Simulation summary

We ran transition-state theory on optB88-vdW//r²SCAN+rVV10 on H2 adsorbed on a full inhibitor layer of benzenethiol (bound by PhSH → C6H5S* + ½ H2; 2.0 per nm²) on bare W(110) surface (1.48 nm² of surface per supercell) (remark: r2SCAN+rVV10 missed its lab check on layers' densities and losses) and found that its base-10 logarithm of the rate constant for desorption of the intact molecule in s⁻¹ at 150 °C is 12.5, its base-10 logarithm of the rate constant for desorption of the intact molecule in s⁻¹ at 250 °C is 12.5, its base-10 logarithm of the rate constant for desorption of the intact molecule in s⁻¹ at 350 °C is 12.4 and its base-10 logarithm of the rate constant for desorption of the intact molecule in s⁻¹ at 450 °C is 12.4.
We ran optB88-vdW//r²SCAN+rVV10 on bis(ethylcyclopentadienyl)ruthenium adsorbed on a full inhibitor layer of bis(dimethylamino)dimethylsilane (bound by SiMe2(NMe2)2 → SiC6H17N2* + ½ H2; 0.7 per nm²) on bare Co(0001) surface (1.47 nm² of surface per supercell) (remark: not checked against measurements) and found that its energy of molecular adsorption, with negative values meaning bound is -1.19 eV.
We ran transition-state theory on r²SCAN+rVV10 on the reaction Si-H* + MoOCl4 → Si-MoOCl3* + HCl on (2×1)-reconstructed Si(100) with each dimer capped by one NH2 and one H (NH2 groups all on the same side of the row) (supercell area 1.18 nm², p_gas = 10 Pa) (remark: this method missed its lab check on sticking probabilities; an electron probably moves on adsorption; with estimated vibrations) and found that its lg(A/s⁻¹) for the forward reaction of the adsorbed reactant, T = 250 °C is 11.7 and its lg(k/s⁻¹) for the reaction starting from the adsorbed state, 250 °C is 2.3.
We ran transition-state theory on optB88-vdW//r²SCAN+rVV10 on the reaction Ru(chd)(CO)2* + H2 → Ru(chd)(CO)2(H2) (which leaves the surface) on amorphous HfO2 with 6.7 OH/nm² after Ru(chd)(CO)3 → Ru(chd)(CO)2* + CO (supercell area 1.19 nm², p_gas = 10 Pa) (remark: not checked against measurements; one patch of a glass that a learned potential made) and found that its Arrhenius activation energy for reaction from the adsorbed state (250 °C) is 0.49 eV, its lg(k/s⁻¹) for the reaction starting from the adsorbed state, 250 °C is 7.5, its lg(k_rev/s⁻¹), T = 250 °C is 10.0, its Ea for desorption of the gaseous product (Arrhenius, 250 °C) is 0.90 eV, its base-10 logarithm of the product desorption rate constant in s⁻¹ at 250 °C is 9.0 and its log10 γ (γ = reaction probability per collision) at 250 °C is -6.4.
We ran r²SCAN+rVV10 on the reaction Mo(C6H6)(C6H6·H)* + H2 → Mo(C6H6·H)(H2)* + C6H6 (with the co-reactant's H-H bond parted) on methylated amorphous SiO2 (a model of SiOCH), with 2.8 Si-CH3 and 1.4 OH per nm², carrying the product of O-H* + Mo(C6H6)2 → O-Mo(C6H6)(C6H6·H)* (1.45 nm² of surface per supercell) (remark: one patch of a glass that a learned potential made; the slab may have a lower form) and found that its Bader net atomic charge of the reacting Mo at the saddle point is 1.53 e.
When the reaction MoO2(acac)* + H2 → MoHO(OH)(acac)* on hydroxylated monoclinic ZrO2(-111), with 4.5 bridging OH per nm², carrying the product of O-H* + MoO2(acac)2 → O-MoO2(acac)* + Hacac (supercell area 1.33 nm², p_gas = 10 Pa) is calculated with transition-state theory on ωB97M-V//r²SCAN+rVV10 (remark: not checked against measurements; the product can fall back, so it assumes a further step that takes 1 s; with estimated vibrations), the log10 of the net turnover frequency in s⁻¹ at 150 °C, neglecting competing reactions is -15.5, the log10 of the net turnover frequency in s⁻¹ at 250 °C, neglecting competing reactions is -14.6, the log10 of the net turnover frequency in s⁻¹ at 350 °C, neglecting competing reactions is -14.1 and the log10 of the net turnover frequency in s⁻¹ at 450 °C, neglecting competing reactions is -13.7.
When H2 adsorbed on a full inhibitor layer of 1-hexyne (bound by BuCCH → C6H9* + ½ H2; 5.6 per nm²) on pristine TiN(100) (supercell area 1.78 nm², p_gas = 10 Pa) is calculated with transition-state theory on r²SCAN+rVV10 (remark: this method missed its lab check on layers' densities and losses; may be too slow, as its settled product isn't used), the log10(equilibrium coverage) of the molecularly adsorbed species at 250 °C, as a fraction of sites and with reactions neglected is -7.3.
When MoO2Cl2 adsorbed on c(2×2)-Cl phase on Cu(100), half a monolayer in the fourfold hollow sites (1.01 nm² of surface per supercell) is calculated with transition-state theory on optB88-vdW//r²SCAN+rVV10 (remark: not checked against measurements), the base-10 logarithm of the rate constant for desorption of the intact molecule in s⁻¹ at 150 °C is 11.9 and the base-10 logarithm of the rate constant for desorption of the intact molecule in s⁻¹ at 250 °C is 12.7.
When the reaction C9H22NO3Si* → C9H21NO3Si + H* at a full inhibitor layer of (3-aminopropyl)triethoxysilane (bound by APTES → SiC9H22NO3* + ½ H2; 1.3 per nm²) on bare Ru(0001) surface (1.57 nm² of surface per supercell) is calculated with r²SCAN+rVV10 (remark: this method missed its lab check on layers' densities and losses), the ΔE‡ is 0.50 eV, the heat of reaction at the DFT energy level (ΔE), to adsorbed products is -0.35 eV, the reaction energy with products at infinite separation is 3.29 eV and the energy of desorption of the volatile product is 3.64 eV.
When the reaction Hf(NMe2)4 → Hf(NMe2)3* + NMe2* (Hf(NMe2)4 = tetrakis(dimethylamido)hafnium) at a full inhibitor layer of aniline (bound by aniline → aniline*; 0.9 per nm²) on a-Al2O3 (F coverage: 7.2 nm⁻²) (supercell area 1.11 nm², p_gas = 10 Pa) is calculated with transition-state theory on optB88-vdW//r²SCAN+rVV10 (remark: not checked against measurements; from a constrained structure, not a true saddle; in the adsorbed product the ligand only bridges to the surface; no saddle was found; one patch of a glass that a learned potential made; the product can fall back, so it assumes a further step that takes 1 s; the slab has a lower form; with estimated vibrations), the log10 of the net turnover frequency in s⁻¹ at 150 °C, neglecting competing reactions is 3.7, the log10 of the net turnover frequency in s⁻¹ at 250 °C, neglecting competing reactions is 1.8 and the log10 of the net turnover frequency in s⁻¹ at 350 °C, neglecting competing reactions is -1.4.
When bis(cyclopentadienyl)dihydridomolybdenum adsorbed on a full inhibitor layer of acetic acid (bound by AcOH → C2H3O* + O* + ½ H2; 3.9 per nm²) on bare Mo(110) surface (1.54 nm² of surface per supercell) is calculated with rev-vdW-DF2//r²SCAN+rVV10 (remark: not checked against measurements), the energy of molecular adsorption, with negative values meaning bound is -0.71 eV.
We ran r²SCAN+rVV10 on bis(cyclopentadienyl)ruthenium adsorbed on pristine TiC(100) (1.21 nm² of surface per supercell) and found that its shortest distance from the molecule's C to the surface's Ti is 3.15 Å and its q_Bader of the adsorbed molecule is -0.01 e.
When the reaction N-H* + Ru(acac)2(CO)2 → N-Ru(acac)(CO)2* + Hacac (Ru(acac)2(CO)2 = bis(acetylacetonato)dicarbonylruthenium) on a-Si3N4 with 4.3 NH2/nm² and 4.3 NH/nm² (supercell area 2.33 nm², p_gas = 10 Pa) is calculated with transition-state theory on optB88-vdW//r²SCAN+rVV10 (remark: not checked against measurements; its edge-sharing tetrahedra may be unusually reactive; one patch of a glass that a learned potential made; the slab has a lower form), the Ea for desorption of the gaseous product (Arrhenius, 250 °C) is 1.05 eV and the base-10 logarithm of the product desorption rate constant in s⁻¹ at 250 °C is 9.7.
We ran optB88-vdW//r²SCAN+rVV10 on the reaction Ge-H* + Hf(NEtMe)4 → Ge-Hf(NEtMe)3* + HNEtMe (Hf(NEtMe)4 = tetrakis(ethylmethylamido)hafnium) on Si0.5Ge0.5(100)(2×1) at 1 ML H coverage (one H on each dimer atom) (1.22 nm² of surface per supercell) (remark: not checked against measurements; one random arrangement of the alloy) and found that its reaction energy from the separated reactants to the adsorbed products is -1.29 eV, its net reaction energy with reactants and products at infinite separation is -0.62 eV and its energy of desorption of the volatile product is 0.67 eV.
We ran transition-state theory on optB88-vdW//r²SCAN+rVV10 on the reaction MoOCl3* + H2 → MoHCl3(OH)* on disordered RuO2 layer on Ru(0001), with 3.8 OH per nm² (a model of ruthenium's native oxide), carrying the product of O-H* + MoOCl4 → O-MoOCl3* + HCl (supercell area 1.57 nm², p_gas = 10 Pa) (remark: not checked against measurements; its electronic state is in doubt; one patch of a glass that a learned potential made; with estimated vibrations) and found that its lg(k/s⁻¹) for the reaction starting from the adsorbed state, 250 °C is -1.1.
When the reaction O-H* + MoF6 → O-MoF5* + HF (with that O pulled off the surface in the product's settled form) on hydroxylated hexagonal La2O3(0001) (10.0 OH/nm²) (1.20 nm² of surface per supercell) is calculated with r²SCAN+rVV10 (remark: this method missed its lab check on barriers; a higher saddle may lie on the way; an unconfirmed saddle; the slab has a lower form; the surface has many forms, and lower ones may exist), the transition-state energy relative to the separated reactants is -1.89 eV.